When SnHfV2S8 (space group P2/m) (on the lattice of SnHfNb2S8) is calculated with r2SCAN+D3(BJ), the density of electronic states g(E) within roughly 0.4 eV on either side of the Fermi level is 0.394 states/eV per atom, the degree of spin polarisation around EF is 76.42 % and the largest atomic spin magnetic moment is 1.262 μB. When Mo2H (space group I41/amd) (on the lattice of V2H) is calculated with DFT-PBEsol, the density of electronic states g(E) within roughly 0.4 eV on either side of the Fermi level is 0.658 states/eV per atom. When TaRh2 (space group P21/m) is calculated with DFT-r2SCAN, the density of electronic states g(E) within roughly 0.4 eV on either side of the Fermi level is 0.622 states/eV per atom. When Si11C (space group P3m1) is calculated with DFT-HSE06, the density of electronic states g(E) within roughly 0.4 eV on either side of the Fermi level is 0.029 states/eV per atom. We ran DFT-r2SCAN on Y2Sc2Se3S (space group Pm) and found that its density of electronic states g(E) within roughly 0.4 eV on either side of the Fermi level is 0.366 states/eV per atom, its maximum zone-centre vibrational frequency of the computational cell is 324.1 cm⁻¹ and its mixing energy relative to YScSe2 and YScS2 in the R3m structure is -15.02 meV per atom. We ran PBEsol+D3(BJ) on AuZn (space group Pmma) (lattice fixed to that of AuAg) and found that its density of electronic states g(E) within roughly 0.4 eV on either side of the Fermi level is 0.305 states/eV per atom. When Ag3Au3Zn4 (space group C2/m) is calculated with DFT (LDA), the density of electronic states g(E) within roughly 0.4 eV on either side of the Fermi level is 0.255 states/eV per atom. When MnRu2Al (space group R-3m) is calculated with MS2, the density of electronic states g(E) within roughly 0.4 eV on either side of the Fermi level is 0.350 states/eV per atom and the largest atomic spin magnetic moment is 2.232 μB. We ran r2SCAN+SOC on Ge3As4 (space group I-43d) (lattice fixed to that of Zr3As4) and found that its density of electronic states g(E) within roughly 0.4 eV on either side of the Fermi level is 0.305 states/eV per atom. We ran DFT-PBEsol on HfNb3Ti2N6 (space group P3m1) (lattice fixed to that of HfNb3V2N6) and found that its density of electronic states g(E) within roughly 0.4 eV on either side of the Fermi level is 0.338 states/eV per atom. We ran r2SCAN+SOC on Ti3SnN2 (space group P63/mmc) and found that its density of electronic states g(E) within roughly 0.4 eV on either side of the Fermi level is 0.534 states/eV per atom. When Ca8SnGeP2 (space group I4/mmm) (at 1 gigapascals) is calculated with MS-PBEl, the density of electronic states g(E) within roughly 0.4 eV on either side of the Fermi level is 0.362 states/eV per atom.